DFT results

With HSE, we obtain for ZrRb2Cl2I4 (space group No. 12) (ε_biax = +1.5% in the (001) plane, all other strains zero) a theoretical smallest direct gap of 3.030 eV, an energy relative to the unstrained cell of 1.147 meV/atom and a mean in-plane stress, positive in tension of 0.292 GPa.
Calculations on Al2Zn2Se5 (space group No. 164) with HSE06+D3 yield a theoretical smallest direct gap of 1.490 eV.
With vdW-DF3-opt2, we obtain for Ta2BiInO8 (space group No. 2) ((001) plane strained biaxially by +1.6%) a theoretical smallest direct gap of 3.128 eV.
With HSE, we obtain for MgHg2Zn2Se5 (space group I-4m2) a theoretical smallest direct gap of 1.389 eV.
Calculations on BaNaSeF (space group No. 129) (cell parameters taken from NaBaTeF) with GW (G0W0@HSE06) yield a theoretical smallest direct gap of 4.304 eV.
Calculations on Ca2STe (space group No. 166) with PBEsol+SOC yield a theoretical smallest direct gap of 2.118 eV.
With B3LYP+SOC, we obtain for Ba3Se2Te (space group No. 164) a theoretical smallest direct gap of 2.992 eV.
Calculations on Al2In3AsSb4 (space group No. 160) (external pressure of 2 GPa) with HSE12 yield a theoretical smallest direct gap of 0.647 eV.
Calculations on Zn6S5Te (space group No. 8) with GW (G0W0@PBE) yield a theoretical smallest direct gap of 1.947 eV.
Calculations on SnSi3 (space group No. 156) with HSE yield a theoretical smallest direct gap of 0.687 eV.
With DD-r2SCANH, we obtain for AlScN2 (space group No. 166) (external pressure of 8 GPa) a theoretical smallest direct gap of 3.928 eV.
With SCAN, we obtain for AlIn5P3As3 (space group No. 156) a theoretical smallest direct gap of 0.646 eV.
Calculations on YCd2SbO6 (space group R3) (+1.5% shear strain between [0001] and [11-20]) with LDA yield a theoretical smallest direct gap of 1.808 eV.
Calculations on delafossite copper indium oxide (ε_[11-20] = -1.5%, uniaxial) with HISS yield a theoretical smallest direct gap of 3.700 eV, an energy relative to the unstrained cell of 1.590 meV/atom and a uniaxial stress, positive in tension of -2.544 GPa.
Calculations on 3R-moly disulfide (space group No. 160) with rev-vdW-DF2 yield a theoretical smallest direct gap of 1.722 eV.
With HSE, we obtain for Ga3B2As4Sb (space group No. 44) (remark: doubtful) a theoretical smallest direct gap of 0.295 eV.
With HSE, we obtain for PbZn4SSe4 (space group I-4m2) a theoretical smallest direct gap of 2.121 eV.
Calculations on Ga3AlP3As (space group No. 160) with r2SCAN+SOC yield a theoretical smallest direct gap of 1.810 eV.
Calculations on GaInPAs (space group No. 25) with HSE yield a theoretical smallest direct gap of 1.130 eV.
With PBE0, we obtain for AgLaMgP2 (space group No. 156) a theoretical smallest direct gap of 2.731 eV.
Calculations on InBP2 (space group No. 160) (ε_[1-100] = -1.2%, uniaxial) with rMS-RPBEl (remark: doubtful: the gap is so narrow that the bands may be crossed or inverted) yield a theoretical smallest direct gap of 0.535 eV.
Calculations on Al5P3As2 (space group No. 160) ((0001) plane strained biaxially by +1.2%) with HSE yield a theoretical smallest direct gap of 3.020 eV.
Calculations on Sn7GeAs8Se8 (space group No. 3) (external pressure of 2 GPa) with DD-r2SCANH yield a theoretical smallest direct gap of 1.908 eV.
Calculations on ThSrBr6 (space group No. 148) (cell parameters taken from SrThCl6) with r2SCAN0 yield a theoretical smallest direct gap of 6.556 eV.